According to GGA-PBEsol, Ag substituting for Mg in Mg2Al5 in I4/mmm (1 in 10) has a substitution energy of -0.17 eV.